Computed values

Compound  Space group  System  Theory  Lowest zone-centre optic mode frequency (negative when imaginary) [1/cm]
Nb  Fddd  -  optB88-vdW  24.29
BaFe2C2  I4/mmm  -3% biaxial strain in the (001) plane  PBEsol  95.12